{"compound": "Cu3Zn5", "space_group": "Cmmm", "method": "DFT (r2SCAN)", "unscreened plasma energy of free electrons [eV]": 9.28, "least unscreened plasma energy over polarisations [eV]": 9.21, "lowest plasmon [eV]": 13.14, "plasmonic quality −ε1/ε2 at 633 nm": 0.21, "sunlight absorbed by an opaque piece [%]": 23, "daylight through a 10 nm film [%]": 29}
{"compound": "TiAsS", "space_group": "Immm", "method": "DFT (r2SCAN)", "nearest neighbours (As–As) [Å]": 2.41, "nearest neighbours (Ti–S) [Å]": 2.46}
{"compound": "LaAgAl", "space_group": "P-62m", "method": "DFT (r2SCAN)", "plasma frequency [eV]": 2.40, "rms Fermi velocity [×10⁵ m/s]": 2.70, "resistivity times mean free path [×10⁻¹⁶ Ω m²]": 26.3, "lowest plasma frequency [eV]": 1.95, "highest plasma frequency [eV]": 3.10, "resistivity times mean free path along best axis [×10⁻¹⁶ Ω m²]": 15.7}
{"compound": "LaScZnGa", "space_group": "F-43m", "method": "DFT (r2SCAN)", "volume [Å³ per atom]": 23}